the Sc–Ni pair (neutral atoms, isolated) (ΔE = E_pair − ΣE_atom, lowest electronic state identified) was studied in scalar-relativistic r2SCAN (remark: not checked against measurements), where its two-body interaction energy at 0.2 Å separation equals 10899.3 eV, its two-body interaction energy at 0.25 Å separation equals 6659.1 eV, its two-body interaction energy at 0.3 Å separation equals 4266.4 eV, its two-body interaction energy at 0.35 Å separation equals 2874.2 eV, its two-body interaction energy at 0.4 Å separation equals 2029.9 eV and its two-body interaction energy at 0.45 Å separation equals 1481.4 eV.
Vacancy-mediated cobalt diffusion in tantalum disilicide (TaSi2) (P6222) (Si-site substitutional–vacancy pair, vacancy also on the Si site) was studied in optB86b-vdW on r2SCAN geometries (remark: not checked against measurements), where its vacancy–solute binding energy, positive for attraction equals -0.05 eV.
Within DFT-PBEsol, the band of the antisymmetric Si-O stretch of O bonded to C and Si (mixed with the skeletal bend at Si bonded to C and three O; one mode per cell) at the reacting site after the step O-H* + SiPh(OMe)3 → O-SiPh(OMe)2* + MeOH on amorphous SiO2 surface carrying 4.1 × 10¹⁴ OH/cm² (1.5 nm² surface cell) (remark: such values missed their lab check in r2SCAN+rVV10; one small patch, and a learned potential made the glass; the product may have lower forms) is found to have an ω_harm of 818 1/cm.
Within transition-state theory on r2SCAN+rVV10, MoCl5 adsorbed on a full inhibitor layer of trichloro(propyl)silane (bound by Si(nPr)Cl3 + H* → SiC3H7Cl2* + HCl; 2.6 per nm²) on amorphous Si3N4 film surface with NH2 and NH site densities of 4.3 and 4.3 nm⁻², respectively (surface cell area 1.16 nm²) (remark: not checked against measurements; one patch of a glass that a learned potential made; the slab has a lower form; with estimated vibrations) is found to have an Arrhenius parameter E_a of molecular desorption at 400 °C of 0.61 eV, a log₁₀ of the Arrhenius prefactor for desorption of the intact molecule, in s⁻¹, at 400 °C of 16.5, a 250 °C rate constant for desorption as the intact molecule, as log10(k/s⁻¹) of 10.6, a 400 °C rate constant for desorption as the intact molecule, as log10(k/s⁻¹) of 11.9 and a 550 °C rate constant for desorption as the intact molecule, as log10(k/s⁻¹) of 12.8.
Within ωB97M-V/SMD//B3LYP-D4, Ge–Ge bond oxidation in Ge(GeH3)3-GeH3 (a germanium cluster model) by H2O2 in aqueous solution (etchant conc. 1 M, single-step oxidation, 3 added explicit H₂O) (remark: this method missed its lab check) is found to have a reactant complex (RC) electronic energy relative to infinitely separated reactants of -26.5 kJ/mol and a ΔE_el(separated reactants → product complex) of -372.6 kJ/mol.
A surface Ga atom (bonded to 3 O, and to F of the adsorbate; 1.5 Å below the adsorbate-free surface's top heavy atom) beside reacted NF3 (split into FNO (with O from the slab, with no bond to the surface), F (on Ga and Zn) and F (on Ga)) on non-crystalline InGaZnO4 carrying 6.9 OH per nm² of surface (coverage 0.86 × 10¹⁴ cm⁻²) was studied in r2SCAN on r2SCAN+rVV10 geometries (remark: one small patch, and a learned potential made the glass; the surface is metastable, as it has a lower form; other products may be lower), where its Bader charge on Ga in the ground state equals 1.93 e and its Bader charge on Ga in the core-hole state, including the charge of the hole equals 2.34 e.
Within HSE06 on r2SCAN+rVV10 geometries, O-deficient, Yb-doped monoclinic Hf0.5Zr0.5O2 (P21/c), 18.8% of cation sites holding Yb and 4.69% of O sites empty for charge neutrality (zero stress, one Hf13Zr13Yb6O61 special quasirandom structure (SQS)) (remark: not checked against measurements; the monoclinic phase is strongly distorted; 4f levels left out) is found to have a calculated electronic band gap (counting any defect levels) of 5.23 eV.
the HfO(OH)⁺ + OH⁻ channel in the electron-impact ion-pair dissociation of gas-phase HfO(OH)2 was studied in ωB97M-V//ωB97X-D3(BJ) (remark: not checked against measurements), where its 0 K thermochemical threshold energy equals 10.74 eV.
Within DFT-r2SCAN, the nitrogen vacancy in sinoite (disilicon dinitride oxide) (μ_tot(q = +3) = 0 μB, μ_tot(q = +2) = 1 μB) (remark: the same atoms are lower as another defect; one charge is never the lowest (negative U); this method missed its lab check) is found to have a (2+/3+) charge transition level above the VBM of 0.04 eV and a (2+/3+) charge transition level below the CBM of 5.59 eV.
Within r2SCAN+rVV10, the etch step *Re + *Cl → ReCl(g) (the Re is an adatom, and takes Cl from the terrace) on Re(0001) with its terrace covered by 1.0 Cl per nm² (1.05 nm² supercell) (remark: not checked against measurements) is found to have a reaction energy to the adsorbed products, before desorption of -0.21 eV.
Within scalar-relativistic r2SCAN, an isolated pair of neutral P and Ba atoms (lowest electronic state found, classical scattering by the repulsive part of the potential, by centre-of-mass energy) (remark: not checked against measurements) is found to have a transport cross section at 100 eV of 4.71 Å², a transport cross section at 300 eV of 2.74 Å², a transport cross section at 1000 eV of 1.33 Å² and a transport cross section at 3000 eV of 0.634 Å².
Within r2SCAN-D4//ωB97X-D3(BJ), the gas-phase dissociation InMe(acac) → InMe + acac (acac: acetylacetonato) (remark: not checked against measurements) is found to have a ΔE_diss(0 K) of 2.55 eV.
the breaking of the Si-N bond by OH⁻(aq) in SiN_x modeled as the cluster Si(NH2)(OH)2-NH2 (3 additional explicit H₂O, etchant at 1 mol L⁻¹, associative reaction path) was studied in PBE0-D3(BJ)/SMD//B3LYP-D4 (remark: this method missed its lab check; ωB97M-V's Si-N barriers are far below those from measured etch rates), where its effective activation Gibbs energy at 25 °C (maximum rise above the lowest preceding minimum, reactants included) equals 54.1 kJ/mol and its log₁₀(k_TST/s⁻¹) per bond (25 °C, [etchant] = 1 M) equals 3.3.
The reaction Ru(tmm)(CO)3 → Ru(tmm)(CO)2* + CO* (Ru(tmm)(CO)3 = tricarbonyl(trimethylenemethane)ruthenium) at a full inhibitor layer of acetylacetone (enol) (bound by Hacac → C5H7O2* + H*; 2.6 per nm²), less one molecule per cell, on bare C54-TiSi2(001) (1.57 nm² cell, gas at 10 Pa) was studied in transition-state theory on optB88-vdW//r2SCAN+rVV10 (remark: not checked against measurements; from a constrained structure, not a true saddle; the inhibitors move aside, over an unknown barrier; the slab has a lower form; with estimated vibrations), where its Arrhenius activation energy at 250 °C, relative to the adsorbed state equals 0.27 eV, its log10 of the surface reaction rate constant relative to the adsorbed state, k in s⁻¹, T = 250 °C equals 10.5 and its log10 of the forward rate per site in s⁻¹ at 250 °C, ignoring the reverse reaction equals 4.2.
Within binary-encounter-Bethe (BEB) theory on Hartree-Fock orbitals with an ωB97M-V threshold, gaseous HfCl3(O2CH) (name: trichloro(formato)hafnium) (remark: not checked against measurements; Hartree-Fock's electronic state may differ from DFT's) is found to have an electron-impact TICS at 12 eV of 0.0491 Å², an electron-impact TICS at 15 eV of 1.24 Å², an electron-impact TICS at 20 eV of 4.88 Å², an electron-impact TICS at 30 eV of 10.1 Å², an electron-impact TICS at 50 eV of 14.7 Å² and an electron-impact TICS at 70 eV of 16.0 Å².
Within scalar-relativistic ωB97M-V, an isolated pair of neutral Sr and Hf atoms (lowest electronic state found, head-on collision, by centre-of-mass energy) (remark: not checked against measurements; lacks spin-orbit coupling, which matters here) is found to have a distance of closest approach r_0 at E = 1 eV of 2.551 angstrom, a distance of closest approach r_0 at E = 3 eV of 2.157 angstrom, a distance of closest approach r_0 at E = 10 eV of 1.802 angstrom, a distance of closest approach r_0 at E = 30 eV of 1.499 angstrom and a distance of closest approach r_0 at E = 100 eV of 1.192 angstrom.
a free-standing (112) film of 8 cation layers cut from tetragonal (P42/nmc) ZrO2 (indexed on a 3.6 × 3.6 × 5.2 Å cell, with 1 × (O replaced by NH) on each face per 37 Å² cell) was studied in r2SCAN+rVV10 (remark: not checked against measurements; it may have no barrier to the lower form; only metastable), where its effective co-ordination number of cation layer 1, counting inwards from each face and averaging the two equals 5.4, its effective co-ordination number of cation layer 2, counting inwards from each face and averaging the two equals 6.1, its effective co-ordination number of cation layer 3, counting inwards from each face and averaging the two equals 7.0 and its effective co-ordination number of cation layer 4, counting inwards from each face and averaging the two equals 6.65.
Within r2SCAN+rVV10, a Ti atom (in C6H18N3Ti; bonded to 3 N, and to 2 O of the surface) of the adsorbed product of the step Ti(NMe2)4 → Ti(NMe2)3* + NMe2* on (2×2)-O/Ru(0001) (0.25 ML, hcp hollow) (coverage 0.99 × 10¹⁴ cm⁻²) (remark: the product may have lower forms) is found to have a shortest Ti-N bond distance of 1.93 angstrom, a largest bonded Ti–N distance of 2.11 angstrom, a shortest adsorbate–surface Ti–O distance of 1.89 angstrom, a Ti-O bond length to surface (max) of 2.09 angstrom and a height above the topmost non-hydrogen atom of the adsorbate-free surface of 1.5 angstrom.
Within ωB97M-V/SMD//B3LYP-D4 with no outer waters, the aqueous equilibrium [Sr(H2O)9]²⁺ + C2H6O7P2²⁻ ⇌ [Sr(C2H6O7P2)(H2O)5] + 4 H2O (ligand, in any protonation state: 1-hydroxyethane-1,1-diphosphonate) (remark: this method missed its lab check; the method's mean absolute error on like measurements is 8.1 log units) is found to have a log K for binding at 25 °C of 11.1 and a Δ_rG° at 25 °C of -63.2 kJ/mol.
Within r2SCAN molecular dynamics, a primary knock-on hafnium atom in hafnium oxide (HfO2) (monoclinic baddeleyite structure, axes a < b < c, β = 99°, bonded to 7 O, 192-atom cell at 0 K, kicked along [1 0.27 -0.19], 39° from pointing at a bonded neighbour, on a line that passes 0.9 Å from the O atom 4.3 Å ahead, one trajectory after a recoil of 11.9 eV) (remark: may be off, as a trajectory didn't conserve energy well) is found to have a displacement of the primary knock-on atom from its lattice site at 8.04 fs of 0.28 angstrom, a displacement of the primary knock-on atom from its lattice site at 14.78 fs of 0.50 angstrom, a displacement of the primary knock-on atom from its lattice site at 18.45 fs of 0.61 angstrom, a displacement of the primary knock-on atom from its lattice site at 29.7 fs of 0.90 angstrom, a displacement of the primary knock-on atom from its lattice site at 40.95 fs of 1.12 angstrom and a displacement of the primary knock-on atom from its lattice site at 63.45 fs of 1.40 angstrom.
Hf0.5Zr0.5O2 in the polar orthorhombic Pca2_1 structure doped with Ge at 6.25% of cation sites and containing uncompensated O vacancies at 3.12% of O sites (0 GPa, Hf15Zr15Ge2O62 quasirandom supercell, single configuration, single domain, 1-axis on the long axis, 3-axis on the polarization vector as defined from cubic fluorite) was studied in DFT-HSE06 (remark: not checked against measurements), where its d31 piezoelectric coefficient equals -4.9 pm/V, its d32 piezoelectric coefficient equals -2.4 pm/V, its d15 piezoelectric coefficient equals -5.5 pm/V and its d24 piezoelectric coefficient equals 5.9 pm/V.
Within transition-state theory on r2SCAN+rVV10, the reaction [C4H9O3P]H* + MoOCl4 → [C4H9O3P]MoOCl3* + HCl at a full inhibitor layer of butylphosphonic acid (bound by BuPO3H2 + OH* → PC4H10O3* + H2O; 5.4 per nm²), less one molecule per cell, on non-crystalline Al2O3 with 7.2 surface OH groups per square nanometer (1.11 nm² supercell, gas pressure 10 Pa) (remark: not checked against measurements; a chelated product may be lower; one patch of a glass that a learned potential made; the reference layer relaxed to a lower form; the slab has a lower form; with estimated vibrations) is found to have a log10 of the site-normalized net reaction rate in s⁻¹ at 250 °C, with competing channels neglected of -3.1, a log10 of the site-normalized net reaction rate in s⁻¹ at 400 °C, with competing channels neglected of -2.6 and a log10 of the site-normalized net reaction rate in s⁻¹ at 550 °C, with competing channels neglected of -2.2.
Ru(CO)4 + H2 → RuH2(CO)4 (gas phase, oxidative addition) was studied in PW6B95-D3(BJ)//ωB97X-D3(BJ) (remark: the same calculation in ωB97M-V missed its lab check on transition metals' reaction enthalpies), where its H(products) − H(reactants) at 298 K equals -93.6 kJ/mol.
Within DFT (LDA), wurtzite AlN alloyed with Mg and Ta at 25% and 12.5% of the cation sites, respectively ((0001) film, biaxial strain ε = -1%, one quasi-random cation arrangement in an Al30Mg12Ta6N48 cell) (remark: not checked against measurements) is found to have a low-frequency dielectric constant for E ⊥ c, clamped cell of 9.18 and a static dielectric constant along c at fixed strain of 11.52.
gaseous GaCl2(dmp) (dmp: 3-dimethylaminopropyl) was studied in PBE0-D3(BJ), where its dipole moment equals 6.29 D, its HOMO eigenvalue equals -7.56 eV, its calculated frontier orbital energy gap equals 7.08 eV, its E_ZPE equals 452.3 kJ/mol, its absolute entropy at 298 K (standard state) equals 451 J/(mol K) and its harmonic wavenumber of the strongest infrared band equals 3035 1/cm.
Within DFT-r2SCAN, F-43m InAs with [Ga_In] = 1.1×10²¹ cm⁻³ (6.25% of In sites) (ordered array of charge-neutral dopants, undoped lattice constants from r2SCAN+rVV10) (remark: not checked against measurements) is found to have a ⟨Δa/a⟩ expected on full cell relaxation of -0.441 %, a dopant lattice expansion coefficient β = (Δa/a)/N of -3.97 Å³ and a calculated ΔE_g from dopant-induced strain only of 0.073 eV.
Within ωB97M-V//ωB97X-D3(BJ), RhCl(CO)2 + CH3CH2I → Rh(C2H5)ClI(CO)2 (gas phase, oxidative addition) (remark: this method missed its lab check on activation energies; backside and radical paths weren't searched) is found to have an enthalpy of activation at 298 K (singlet pathway, from separated reactants) of 13.0 kJ/mol.
Within LAK on r2SCAN geometries, an O atom (bonded to 1 Ga and 3 Zn; 2.83 Å from the defect) at interstitial H (charge -1; as H on metal; nearest metals Zn at 1.7 Å, Zn at 1.8 Å, Zn at 2.4 Å, Zn at 2.6 Å and Zn at 2.6 Å) in amorphous 1:1:4 indium-gallium-zinc oxide (remark: such values missed their lab check; a learned potential made the glass; usually not the lowest form at this charge) is found to have a NQCC C_Q for ¹⁷O of 2.74 MHz.
Within DFT-r2SCAN, the polar Pca2₁ phase of ZrO2 doped with N on 3.12% of anion sites and compensated by vacancies on 1.56% of O sites ((001)-oriented film, 0% biaxial strain, Zr32O61N2 supercell) (remark: not checked against measurements) is found to have a lattice parameter a of 5.281 angstrom, a cell parameter b of 5.075 angstrom and a unit-cell parameter c of 5.115 angstrom.
Within r2SCAN+rVV10, H2S/TiN(111) (Ti-terminated, clean) (molecular adsorption, coverage 1.08 nm⁻²) (remark: the slab's magnetism is unchecked; the slab's magnetism is probably much exaggerated; at best metastable, as a reacted form is lower in r2SCAN+rVV10) is found to have a shortest bond from adsorbate S to surface Ti of 2.45 angstrom and a largest adsorption-induced change in S-H bond length of 0.032 angstrom.
Within r2SCAN + T-matrix and Boltzmann transport, a zinc substitutional on beryllium in wurtzite beryllium oxide (q = -2, without phonon-carrier scattering, orientational average) (remark: this method missed its lab check on dopants that give free carriers; the defect's scattering is probably a little low) is found to have a phononic thermal conductivity at room temperature with 1 × 10¹⁷ defects per cubic centimeter of 352 W/m-K, a lattice thermal conductivity at room temperature for a defect concentration of 1 × 10¹⁸ cm⁻³ of 341 W/m-K, a κ_ph (T = 300 K, n_def = 1 × 10¹⁹ cm⁻³) of 267 W/m-K, a κ_ph (T = 300 K, N_def = 1 × 10²⁰ cm⁻³) of 105 W/m-K and a phonon heat conductivity for 1 × 10²¹ defects per cubic centimeter at room temperature of 27.1 W/m-K.
Within DFT-r2SCAN, nitrogen diffusing interstitially in palladium silicide (Pd2Si) (P-62m) (rate-limiting transition state for 3D diffusion, N with 2 Si and 3 Pd neighbors) is found to have a lowest of the three local vibrational mode energies of N (host atoms fixed) of 51 meV, an intermediate ħω of the three localized N modes in a rigid host lattice of 63 meV and a highest of the three localised-mode energies of nitrogen (frozen host) of 65 meV.